{"compound": "InAlN2", "space_group": "R3m", "system": "+1.5% biaxial strain in the (10-10) plane", "method": "PBEsol", "volume [Å³/atom]": 13}
{"compound": "Cu2S3", "space_group": "Fdd2", "method": "PET-OMat-S (machine-learned potential)", "volume [Å³/atom]": 18}
{"compound": "Fe7Al2", "space_group": "P-3m1", "system": "(0001)-plane biaxial strain: +1.2%", "method": "PBEsol", "volume [Å³/atom]": 12}
{"compound": "ordered Ba0.4Sr0.4Ca0.2O", "space_group": "Cm", "method": "HSEsol+SOC", "volume [Å³/atom]": 18}